First-principles data

Task: estimate the PET-OMat-S (machine-learned potential) result for Pt6CdAl (P4/mmm) (remark: without LO-TO splitting).
Answer: top optical phonon 233 cm-1